DFT results

formula  space group  system  functional  result
LaPd₄Al  #65  substitutional Sc impurity at the La site (ScLa), 1-in-6 replacement  r²SCAN  cell parameter a 5.597 Å; cell length b 8.665 Å; c-axis lattice parameter 4.434 Å; average nearest-neighbor distance at the 18-coordinate dopant site 3.283 Å; ΔV_atom/V_atom -1.377 %
Hf₅Ti₂C₇  #2  substitutional O impurity at the C site (OC) (site 2 of 4), 1-in-14 replacement  HSE  energy of substitution -4.4 eV
CdHgZn₂Se₄  #1  neutral missing Hg atom (VHg), cell size N_atoms = 32  LDA  calculated largest energy gap near the Fermi level 0.329 eV; calculated energy separation between the highest filled and lowest empty states 0.000 eV
cadmium cyanamide (CdCN₂)  #166  substitutional Ru impurity at the Cd site (RuCd), 1-in-8 replacement  HSE  calculated largest energy gap near the Fermi level 2.376 eV; calculated energy separation between the highest filled and lowest empty states 2.376 eV